Simulation summary

Within HSE06 at r²SCAN's lattice, the boron–carbon complex (BSi–CO) in quartz (silica) (#154) (charge state +1, C1 symmetry) is found to have a mean B–O distance (defect B to 2 O neighbours) of 1.332 Å and a carbon–oxygen bond distance in the defect center of 1.267 Å.